Calculated properties

Si substituting for Co at the coincidence interface of B20 CoSi(001) with O-terminated α-quartz SiO2(0001), substituting on the most compressed Co site, one antisite atom per 1.54 nm², matched at 8:7 surface cells, rotated by 0°, SiO2 strained by 2.9% and 1.8% | r²SCAN (remark: not checked against measurements; an idealized interface, with no sites tried inside the SiO2; the partner has distorted; the host has moments that may be an artifact; the interface was relaxed in a higher electronic state) | solute binding energy relative to a substitutional site in bulk CoSi, negative if bound -0.58 eV
B substituting for Si at the coincidence interface of B20 CoSi(001) with Ta-terminated WC-type TaN(0001), 1 solute per 1.54 nm², 8:21 surface unit cell match, twist angle 0°, TaN strain -0.5% and -1.5% | GGA-PBEsol (remark: not checked against measurements; an idealized interface, with no sites tried inside the TaN; the interface was relaxed in a higher electronic state) | E_seg at the most stable segregation site, relative to a substitutional site in bulk CoSi (negative if bound) -1.40 eV